First-principles data

Task: estimate the DFT-r2SCAN result for tetragonal AlNi₆Ti (P4/mmm).
Answer: magnetization M 0.00 μB per atom